* Bi1 Sb1 Y2 (R-3m, no. 166), (10-11) surface plane, top layer half a plane of Bi, then Y: r2SCAN+rVV10 Δz of surface Bi (positive away from the slab center) 0.11 Å
* rubidium dihydrogen phosphite (P2_1/c, no. 14), (011) surface plane, top layer H, then H and O: DFT (r2SCAN) Δz of surface H (positive away from the slab center) 0.38 Å